When Al2B (space group P-3m1) is calculated with DFT (LDA) (remark: without LO-TO splitting), the top optical phonon is 1051 cm⁻¹.